Q: What does r2SCAN+rVV10 give for Pd adatom on free-standing 1L 1H-MoS$_{2}$ with one top-face S atom exchanged for O (relaxed adsorption geometry, approach from above, periodic sheet of 81 atoms)?
A: The highest filled level relative to the vacuum (on the atom's side) is -5.69 eV and the lowest empty level relative to the vacuum (on the atom's side) is -4.26 eV.

Task: estimate the HSE06+rVV10 on r2SCAN+rVV10 geometries result for one Co atom on unsupported monolayer h-BN with a four-atom pore (one B and its three neighbours missing) (initial adsorption site, periodic layer of 68 atoms per supercell).
Answer: highest filled level relative to the vacuum (on the atom's side) -4.37 eV and lowest empty level relative to the vacuum (on the atom's side) -1.94 eV

Task: estimate the HSE06+rVV10 on r2SCAN+rVV10 geometries result for one Ti atom on unsupported monolayer h-BN with a four-atom pore (one B and its three neighbours missing) (initial adsorption site, periodic layer of 68 atoms per supercell).
Answer: highest filled level relative to the vacuum (on the atom's side) -3.37 eV and lowest empty level relative to the vacuum (on the atom's side) -2.35 eV

Q: What does r2SCAN+rVV10 give for single gallium adatom on suspended monolayer ZrS$_{2}$ (1T polytype) without defects (initial adsorption site, periodic layer of 48 atoms per supercell) (remark: the spin state depends on the k-mesh)?
A: The highest filled level relative to the vacuum (on the atom's side) is -5.06 eV and the lowest empty level relative to the vacuum (on the atom's side) is -4.99 eV.

Q: What does HSE06+rVV10 on r2SCAN+rVV10 geometries give for one Rh atom on free-standing pristine monolayer 1T-ZrS2 (where it lands, in a periodic sheet of 48 atoms)?
A: The highest filled level relative to the vacuum (on the atom's side) is -6.34 eV and the lowest empty level relative to the vacuum (on the atom's side) is -5.06 eV.

Q: What does r2SCAN+rVV10 give for one Pb adatom on free-standing monolayer h-BN with a Stone-Wales defect (relaxed adsorption geometry, approach from above, periodic sheet of 72 atoms) (remark: the atom heals the defect)?
A: The highest filled level relative to the vacuum (on the atom's side) is -4.77 eV and the lowest empty level relative to the vacuum (on the atom's side) is -2.47 eV.

Task: estimate the r2SCAN+rVV10 result for free-standing monolayer h-BN with a four-atom hole (one N and its three neighbours) whose 6 rim atoms each carry one H (periodic sheet model, 74 atoms per supercell).
Answer: highest filled level relative to the vacuum -5.99 eV and lowest empty level relative to the vacuum -0.99 eV

Task: estimate the HSE06+rVV10 on r2SCAN+rVV10 geometries result for one Zn atom on free-standing monolayer GaSe with one Se vacancy in the upper face (where it lands from above, in a periodic sheet of 63 atoms).
Answer: highest filled level relative to the vacuum (on the atom's side) -5.78 eV and lowest empty level relative to the vacuum (on the atom's side) -3.83 eV

Task: estimate the HSE06+rVV10 on r2SCAN+rVV10 geometries result for one In atom on a freestanding ML h-BN membrane with a double-vacancy (DV) defect (initial adsorption site, periodic layer of 70 atoms per supercell).
Answer: highest filled level relative to the vacuum (on the atom's side) -5.03 eV and lowest empty level relative to the vacuum (on the atom's side) -3.35 eV

Task: estimate the HSE06+rVV10 on r2SCAN+rVV10 geometries result for free-standing monolayer 1H-MoS2 with Re in place of one Mo (periodic sheet model, 81 atoms per supercell) (remark: the spin state depends on the k-mesh).
Answer: highest filled level relative to the vacuum -4.72 eV and lowest empty level relative to the vacuum -4.29 eV

Task: estimate the HSE06+rVV10 on r2SCAN+rVV10 geometries result for free-standing monolayer 1T-SnS2 with one S vacancy in the upper face (in a periodic sheet of 47 atoms).
Answer: highest filled level relative to the vacuum (upper face) -6.47 eV and lowest empty level relative to the vacuum (upper face) -4.92 eV

Q: What does HSE06+rVV10 on r2SCAN+rVV10 geometries give for single Al atom on freestanding 1H-MoSe$_{2}$ monolayer with two adjacent Se column vacancies (four Se atoms missing) (initial adsorption site, periodic layer of 77 atoms per supercell)?
A: The highest filled level relative to the vacuum (on the atom's side) is -5.50 eV and the lowest empty level relative to the vacuum (on the atom's side) is -4.54 eV.